First-principles data

Formula & Space group & Theory & ρλ figure of merit along the worst transport axis [×10⁻¹⁶ Ω m²] \\
\hline
Cu$_2$ZnAlSe$_4$ & I$\bar{4}$2m & DFT (r2SCAN) & 29.0 \\
Sc$_2$Ti & C2/m & DFT (r2SCAN) & 62.3 \\